Simulation summary

compound; system; method; remark; result
RuO on Ru(0001) with 15.7 preadsorbed Si atoms per nm²; 1.02 nm² cell; rev-vdW-DF2; the layer is metastable; "shortest bond from adsorbate Ru to surface Si 2.23 Å; shortest bond from adsorbate O to surface Si 1.61 Å; Ru-O bond length within the adsorbate 2.23 Å"
Ru(Me-amd)2(CO) adsorbed on Ru/Si-terminated CsCl-type RuSi(110); Me-amd: N,N'-dimethylacetamidinate; rev-vdW-DF2; -; "shortest bond from adsorbate Ru to surface Si 2.31 Å; shortest bond from adsorbate Ru to surface Ru 2.79 Å; shortest bond from adsorbate N to surface Ru 2.15 Å; longest C-N bond length within the adsorbate 1.49 Å; C-C bond length within the adsorbate 1.51 Å; Ru-N bond length within the adsorbate 2.14 Å"